Computed values

trigonal LiNbO3; HSE06@PBE; calculated band gap 5.5 eV [lab value: band gap = 4.0 eV (approximate value)]
CsCl-type TaMo, applied [001]–[110] shear of +1.8%; PET-OMat-S (machine-learned potential); lowest optical phonon at the zone centre (negative if imaginary) 218.8 cm⁻¹